DFT results

At the HSE06 level, a neutral Rh vacancy in Ca2RhPt3 in R-3m (24-atom cell) shows a density of states within about 0.4 eV of the Fermi level of 0.439 states/eV per atom.

At the PBEsol level, indium replacing tin (In_Sn) in Nb₄SnC₂P in P6̄m2 (1/4 substitution) shows a density of states within about 0.4 eV of the Fermi level of 0.420 states/eV per atom.

At the vdW-DF2 level, niobium replacing copper (Nb_Cu) in khatyrkite (Al₂Cu) (25% Nb doping) shows a density of states within about 0.4 eV of the Fermi level of 0.412 states/eV per atom.

According to HSE06, a neutral oxygen vacancy (V_O) in Ba₂TiMoO₆ in I4/mmm (30 atoms/cell) has a density of states within about 0.4 eV of the Fermi level of 0.363 states/eV per atom.